Calculated properties

monoclinic NiCoAs₆ (C2/m, #12) by HSE06 => theoretical band gap 0.0 eV
trigonal ThAl₂Ba₃O₈ (P3̄m1, #164) by HSE06 => theoretical band gap 5.3 eV
monoclinic Fe₅Si₃O₁₂ (Cc, #9) by HSE06 => theoretical band gap 2.2 eV
monoclinic AmAlRa₂O₅ (P2₁, #4) by HSE06 => theoretical band gap 2.6 eV
orthorhombic ZnMgNI (Pnma, #62) by r²SCAN => theoretical band gap 3.1 eV
tetragonal Ni₂CoCr (I4̄m2, #119) by r²SCAN => theoretical band gap 0.0 eV
monoclinic VCr₂K₃Se₆ (C2/m, #12) by HSE06 => theoretical band gap 1.4 eV
Mg14NiCoO16 (P4/mmm) by HSE06 => theoretical band gap 4.7 eV